Calculated properties

formula & symmetry & method & remark & result \\
\hline
triclinic Ta$_2$Zn$_4$O$_9$ & P$\bar{1}$, no. 2 & DFT-r2SCAN & - & stiffness matrix element C$_{11}$ 226 GPa; stiffness matrix element C$_{12}$ 104 GPa; stiffness matrix element C$_{13}$ 109 GPa; stiffness matrix element C$_{22}$ 202 GPa; stiffness matrix element C$_{23}$ 110 GPa; stiffness matrix element C$_{33}$ 202 GPa \\
orthorhombic Ga$_2$Sr$_2$O$_5$ & Pbca, no. 61 & DFT-r2SCAN & - & stiffness matrix element C$_{11}$ 117 GPa; stiffness matrix element C$_{12}$ 43.8 GPa; stiffness matrix element C$_{13}$ 73.2 GPa; stiffness matrix element C$_{22}$ 120 GPa; stiffness matrix element C$_{23}$ 58.9 GPa; stiffness matrix element C$_{33}$ 146 GPa \\
As & Cmce & r2SCAN+rVV10 & - & stiffness matrix element C$_{11}$ 130 GPa; stiffness matrix element C$_{12}$ 11.5 GPa; stiffness matrix element C$_{13}$ 41.0 GPa; stiffness matrix element C$_{22}$ 52.7 GPa; stiffness matrix element C$_{23}$ 3.9 GPa; stiffness matrix element C$_{33}$ 45.6 GPa \\
tetragonal IrCo$_3$La$_2$Si$_4$ & P$\bar{4}$m2, no. 115 & DFT-r2SCAN & - & stiffness matrix element C$_{11}$ 255 GPa; stiffness matrix element C$_{12}$ 77.6 GPa; stiffness matrix element C$_{13}$ 86.0 GPa; stiffness matrix element C$_{33}$ 150 GPa; stiffness matrix element C$_{44}$ 107 GPa; stiffness matrix element C$_{66}$ 105 GPa \\
tetragonal Rh$_5$MnNb$_4$ & P4/mmm, no. 123 & DFT-r2SCAN & - & stiffness matrix element C$_{11}$ 340 GPa; stiffness matrix element C$_{12}$ 119 GPa; stiffness matrix element C$_{13}$ 179 GPa; stiffness matrix element C$_{33}$ 334 GPa; stiffness matrix element C$_{44}$ 107 GPa; stiffness matrix element C$_{66}$ 39.0 GPa \\
monoclinic ordered Hg$_{0.5}$Cd$_{0.5}$S & P2$_1$/m, no. 11 & r2SCAN+rVV10 & elastically unstable & stiffness matrix element C$_{44}$ -12.3 GPa; stiffness matrix element C$_{55}$ 12.9 GPa; stiffness matrix element C$_{66}$ -6.3 GPa; stiffness matrix element C$_{15}$ 5.9 GPa; stiffness matrix element C$_{25}$ 5.2 GPa; stiffness matrix element C$_{35}$ 0.7 GPa \\
K2SbCl5 & P21/c & r2SCAN+rVV10 & - & stiffness matrix element C$_{11}$ 36.6 GPa; stiffness matrix element C$_{12}$ 9.9 GPa; stiffness matrix element C$_{13}$ 14.0 GPa; stiffness matrix element C$_{22}$ 26.7 GPa; stiffness matrix element C$_{23}$ 11.9 GPa; stiffness matrix element C$_{33}$ 34.6 GPa \\
tetragonal Zn$_4$Cu$_5$V & P4/mmm, no. 123 & DFT-r2SCAN & - & stiffness matrix element C$_{11}$ 173 GPa; stiffness matrix element C$_{12}$ 101 GPa; stiffness matrix element C$_{13}$ 130 GPa; stiffness matrix element C$_{33}$ 154 GPa; stiffness matrix element C$_{44}$ 109 GPa; stiffness matrix element C$_{66}$ 67.5 GPa \\
MgAg6Ga2 & C2/m & DFT-r2SCAN & - & stiffness matrix element C$_{44}$ 40.2 GPa; stiffness matrix element C$_{55}$ 16.2 GPa; stiffness matrix element C$_{66}$ 41.4 GPa; stiffness matrix element C$_{15}$ 18.3 GPa; stiffness matrix element C$_{25}$ -0.7 GPa; stiffness matrix element C$_{35}$ -13.5 GPa \\
SrAlSiN3 & P21 & DFT-r2SCAN & - & stiffness matrix element C$_{44}$ 94.6 GPa; stiffness matrix element C$_{55}$ 112 GPa; stiffness matrix element C$_{66}$ 98.2 GPa; stiffness matrix element C$_{15}$ -36.1 GPa; stiffness matrix element C$_{25}$ 27.7 GPa; stiffness matrix element C$_{35}$ 18.9 GPa \\
orthorhombic TaFeBa$_4$O$_8$ & Cmmm, no. 65 & r2SCAN+U & - & stiffness matrix element C$_{44}$ 43.4 GPa; stiffness matrix element C$_{55}$ 55.2 GPa; stiffness matrix element C$_{66}$ 43.4 GPa \\
orthorhombic PdTiSi & Pnma, no. 62 & DFT-r2SCAN & - & stiffness matrix element C$_{11}$ 269 GPa; stiffness matrix element C$_{12}$ 136 GPa; stiffness matrix element C$_{13}$ 106 GPa; stiffness matrix element C$_{22}$ 262 GPa; stiffness matrix element C$_{23}$ 134 GPa; stiffness matrix element C$_{33}$ 332 GPa \\
Rh3PtGe2 & Pmc21 & DFT-r2SCAN & - & stiffness matrix element C$_{11}$ 315 GPa; stiffness matrix element C$_{12}$ 192 GPa; stiffness matrix element C$_{13}$ 178 GPa; stiffness matrix element C$_{22}$ 312 GPa; stiffness matrix element C$_{23}$ 187 GPa; stiffness matrix element C$_{33}$ 237 GPa \\
TiPtZn2 & F-43m & DFT-r2SCAN & - & stiffness matrix element C$_{11}$ 168 GPa; stiffness matrix element C$_{12}$ 159 GPa; stiffness matrix element C$_{44}$ 90.0 GPa \\
Y6Ge2Te3S & C2/m & r2SCAN+rVV10 & - & stiffness matrix element C$_{46}$ -9.1 GPa \\
Dy2NiMnO6 & P21/c & r2SCAN+U & - & stiffness matrix element C$_{11}$ 300 GPa; stiffness matrix element C$_{12}$ 156 GPa; stiffness matrix element C$_{13}$ 127 GPa; stiffness matrix element C$_{22}$ 307 GPa; stiffness matrix element C$_{23}$ 143 GPa; stiffness matrix element C$_{33}$ 322 GPa \\
NiAsP & Pmn21 & DFT-r2SCAN & - & stiffness matrix element C$_{11}$ 219 GPa; stiffness matrix element C$_{12}$ 134 GPa; stiffness matrix element C$_{13}$ 53.3 GPa; stiffness matrix element C$_{22}$ 196 GPa; stiffness matrix element C$_{23}$ 66.2 GPa; stiffness matrix element C$_{33}$ 321 GPa \\
monoclinic AuRh$_2$Mg$_8$ & C2/m, no. 12 & DFT-r2SCAN & - & stiffness matrix element C$_{44}$ 38.8 GPa; stiffness matrix element C$_{55}$ 12.5 GPa; stiffness matrix element C$_{66}$ 47.4 GPa; stiffness matrix element C$_{15}$ -16.7 GPa; stiffness matrix element C$_{25}$ 3.3 GPa; stiffness matrix element C$_{35}$ 3.0 GPa \\
tetragonal ZnAuPt$_4$ & P4/mmm, no. 123 & DFT-r2SCAN & - & stiffness matrix element C$_{11}$ 359 GPa; stiffness matrix element C$_{12}$ 136 GPa; stiffness matrix element C$_{13}$ 189 GPa; stiffness matrix element C$_{33}$ 270 GPa; stiffness matrix element C$_{44}$ 59.4 GPa; stiffness matrix element C$_{66}$ 38.0 GPa \\
triclinic Sc$_6$NiBr$_{10}$ & P$\bar{1}$, no. 2 & r2SCAN+rVV10 & - & stiffness matrix element C$_{11}$ 69.0 GPa; stiffness matrix element C$_{12}$ 13.7 GPa; stiffness matrix element C$_{13}$ 13.2 GPa; stiffness matrix element C$_{22}$ 66.1 GPa; stiffness matrix element C$_{23}$ 13.6 GPa; stiffness matrix element C$_{33}$ 58.9 GPa \\
monoclinic C$_8$H$_{22}$Br$_2$Si$_3$ & C2/c, no. 15 & r2SCAN+rVV10 & - & stiffness matrix element C$_{11}$ 17.3 GPa; stiffness matrix element C$_{12}$ 4.8 GPa; stiffness matrix element C$_{13}$ 4.7 GPa; stiffness matrix element C$_{22}$ 17.2 GPa; stiffness matrix element C$_{23}$ 5.4 GPa; stiffness matrix element C$_{33}$ 14.4 GPa \\
orthorhombic Co$_4$Zr$_3$Ge$_2$Si$_2$ & Immm, no. 71 & DFT-r2SCAN & - & stiffness matrix element C$_{11}$ 275 GPa; stiffness matrix element C$_{12}$ 120 GPa; stiffness matrix element C$_{13}$ 75.8 GPa; stiffness matrix element C$_{22}$ 282 GPa; stiffness matrix element C$_{23}$ 90.1 GPa; stiffness matrix element C$_{33}$ 330 GPa \\
tetragonal Ni$_2$Mn$_3$ & P4/mmm, no. 123 & DFT-r2SCAN & - & stiffness matrix element C$_{11}$ 209 GPa; stiffness matrix element C$_{12}$ 85.9 GPa; stiffness matrix element C$_{13}$ 95.7 GPa; stiffness matrix element C$_{33}$ 175 GPa; stiffness matrix element C$_{44}$ 116 GPa; stiffness matrix element C$_{66}$ 103 GPa \\
trigonal Y$_3$Sb$_2$S & P$\bar{3}$m1, no. 164 & r2SCAN+rVV10 & - & stiffness matrix element C$_{11}$ 129 GPa; stiffness matrix element C$_{12}$ 37.0 GPa; stiffness matrix element C$_{13}$ 54.1 GPa; stiffness matrix element C$_{33}$ 118 GPa; stiffness matrix element C$_{44}$ 65.4 GPa; stiffness matrix element C$_{14}$ 19.7 GPa \\